Computed values

| Crystal | Space group | System | Functional | Result |
|---|---|---|---|---|
| La3Pt2AuIn3 | P-62m, #189 | - | DFT-PBEsol | density of states within about 0.4 eV of the Fermi level 0.596 states/eV per atom |
| W7Mo5 | Cmmm | neutral W vacancy (site 1 of 3), 24-atom cell | DFT (r2SCAN) | mean outward shift of the defect site's first shell of neighbours -0.023 Å; largest shift of a host atom 0.038 Å |